Task: estimate the PET-OMAD-S (machine-learned potential) result for the tantalum niobium vanadium nitride Ta3Nb2VN6 (P321, no. 150).
Answer: bulk modulus B0 286 GPa

Task: estimate the PBEsol result for the (001) surface of HfGeO4 (I41/a) (10.4 Å film).
Answer: γ_surf 1.14 J/m²

Task: estimate the r2SCAN result for Ge2Sb2Se5 (P-3m1, no. 164) (remark: doubtful: it includes the strain energy of another functional's geometry).
Answer: E_form -0.21 eV per atom

Q: What does PBEsol give for Sn substituting for Sb in Nb6BiSb (Pm-3) (1 in 4)?
A: The cell length a is 5.270 angstrom, the mean distance between the dopant and its 12 nearest neighbours is 2.945 angstrom and the ΔV/V (per-atom volumes) is 0.190 %.